Simulation summary

## Ba2MnFeO6 in P4/mmm
LDA results
density of states within about 0.2 eV of the Fermi energy: 0.425 states/eV per atom
spin polarisation in the vicinity of the Fermi level: 44.35 %
maximum spin magnetic moment on a single atom: 2.673 Bohr magnetons

## YSc2N3 in Cmcm, -2.25% uniaxial strain along [010]
GGA-PBE results
cell volume per atom: 14.7 Å3/atom

## α-gallia in R-3c, under biaxial strain of +1% in the (0001) plane, other dimensions fixed
HSE06@PBE results
calculated lowest direct bandgap: 3.869 eV
lab value: unstrained Ga2O3 (corundum, R-3c): smallest direct gap 5.32 eV

## Mg2TiSiO6 in R3
MACE-MPA-0 (machine-learned potential) results
cell volume per atom: 9.8 Å3/atom